1. Pb₂Bi₂S₅ (lead bismuth sulfide), isolated sheet, 2L, parallel, top-layer S over bottom-layer Bi: sX-LDA (remark: doubtful: the run may have ended in a false, metastable or unconverged electronic or spin state) electron affinity χ 5.51 eV